NbPt8Ga2 (space group No. 12) | DFT-r2SCAN | Ga quadrupolar coupling magnitude: 20.3 MHz | highest Ga NQR frequency: 10.8 MHz